First-principles data

Formula & Symmetry & Functional & Remark & Formation energy [eV per atom] \\
\hline
NaAu$_3$HfTe$_4$ & P$\bar{4}$3m & SCAN & doubtful: it includes the strain energy of another functional's geometry & -0.5 \\
HfTaW$_2$Si$_2$ & Fmm2 & AM05 & - & -0.4 \\